First-principles data

r2SCAN on HSE06 geometries predicts that F on the O site next to F on the O site in low quartz (silica) (charge -1, spin 1/2, about C1 symmetry, nucleus: Si with 3 O at 1.65 to 1.68 Å and 1 Si at 2.35 Å, 2.35 Å from the atom with the most spin) (remark: this charge is never the stable one) has a Voronoi spin population of the atom of 0.236 electrons.
r2SCAN on HSE06 geometries gives an interstitial Nb atom in diamond cubic silicon (space group Fd-3m, no. 227) (charge 0, spin 1/2, about C3v symmetry, nucleus: Si with 4 Si at 2.32 to 2.48 Å and 1 Nb at 2.46 Å, 2.46 Å from the atom with the most spin, mean of 3 alike) (remark: sensitive to the k-mesh) a Voronoi spin population of the atom of 0.022 electrons.
r2SCAN on HSE06 geometries predicts that a Si interstitial in 4H-silicon carbide (4H polytype, charge +3, spin 1/2, about C3v symmetry, nucleus: C with 4 Si at 1.81 to 1.90 Å, 3.64 Å from the atom with the most spin, mean of 3 alike) (remark: this charge is never the stable one) has a Voronoi spin population of the atom of 0.004 electrons.
DD-PBE0 on HSE06 geometries gives the O vacancy next to F on the O site in m-hafnium oxide (charge 0, spin 1/2, on the O site with 4 Hf at a mean 2.20 Å and the O site with 3 Hf at a mean 2.08 Å, about C1 symmetry, nucleus: Hf with 6 O at 2.03 to 2.28 Å, 3.28 Å from the atom with the most spin) a Voronoi spin population of the atom of 0.071 electrons.
hybrid DFT (HSE06) predicts that an interstitial O atom next to an interstitial H atom in beta-silicon nitride (space group P6₃/m, no. 176) (charge 0, spin 1/2, about C1 symmetry, nucleus: Si with 4 N at 1.72 to 1.74 Å, 3.04 Å from the atom with the most spin) (remark: this charge is never the stable one) has a Voronoi spin population of the atom of 0.000 electrons.